Calculated properties

* trigonal ZnCoSr$_2$O$_2$Se$_2$ (P3m1), -1% strain applied along the [11$\bar{2}$0] axis: HSE06 (remark: not the ground state) calculated band gap 2.61 eV